First-principles data

1. Si dangling bond backed by two C and one O near the interface of SiO₂ on the (001) face of 3C-SiC, 0.8 Å into the 3C-SiC from interface 1, total charge 0, reaction: Si• + H2O → Si-OH + H: RPBE (remark: one path at one site in one model; the bonds that change differ from those named; the products have a lower arrangement; not checked against measurements) reaction energy (final less initial state) 2.17 eV
2. O vacancy close to an interface in the HfO₂:La/SiO₂/Si(001) stack, 1.8 Å into the amorphous HfO2 from interface 2, the first interface of SiO2 with HfO2, total charge 0, reaction: among the atoms of the O vacancy + H2, a step that breaks La-H, Hf-H and Hf-H and forms La-H, Hf-H and Hf-H: DFT-HSE06 (remark: one path at one site in one model; not checked against measurements) reaction energy (final less initial state) 0.00 eV
3. O vacancy near the amorphous SiO₂/β-Ga₂O₃(2̄01) interface, 0.4 Å into the amorphous SiO2 from interface 1, total charge +2, reaction: H in the O vacancy + H on a nearby anion → the vacancy + H2: DFT-HSE06 (remark: one path at one site in one model; an end point may not be fully relaxed; the reactants have a lower arrangement; the products have a lower arrangement; not checked against measurements) reaction energy (final less initial state) -0.52 eV
4. near-interface Si dangling bond with one Si–Si and two Si–O back bonds in a stack of SiO₂ on Si₀.₇₅Ge₀.₂₅(110) coherently strained to Si, 1.4 Å into the amorphous SiO2 from interface 1, total charge 0, reaction: Si-Cl + H2O → Si-OH + HCl: RPBE (remark: one path at one site in one model; not checked against measurements) reaction energy (final less initial state) -0.09 eV
5. N vacancy near the Si₃N₄/Al₀.₂₅Ga₀.₇₅N interface, polar faces of Al₀.₂₅Ga₀.₇₅N, 0.8 Å into the Al0.25Ga0.75N from interface 2, the N face, (000-1), of Al0.25Ga0.75N against Si3N4, total charge +1, reaction: the N vacancy + H2 → 2 H on its cations: DFT-r2SCAN (remark: one path at one site in one model; the start was held apart, and is no minimum; the H2 is bound to the site; the path dips below its end; not checked against measurements) reaction energy (final less initial state) -1.29 eV
6. a regular Hf-O bond near the interface of orthorhombic Hf0.5Zr0.5O2(100) on amorphous SiO2, 0.2 Å into the orthorhombic Hf0.5Zr0.5O2 from interface 1, total charge 0, reaction: among the atoms of Hf-O + HF, a step that breaks Zr-O, Hf-O, Hf-O, Hf-O, Si-O and F-H and forms Zr-O, Hf-O, Hf-O, Si-F and O-H: RPBE (remark: one path at one site in one model; an end point may not be fully relaxed; the path dips below its end; not checked against measurements) reaction energy (final less initial state) -0.43 eV
7. threefold-coordinated As atom (two Ga neighbors, one Al neighbor, one dangling bond) near the Al₂O₃/As-terminated GaAs(001) interface, 1.0 Å into the GaAs from interface 2, the lower As-terminated (001) face of GaAs against Al2O3, total charge 0, reaction: As-H + H2O → As-OH + H2: DFT-r2SCAN (remark: one path at one site in one model; not checked against measurements) reaction energy (final less initial state) -0.22 eV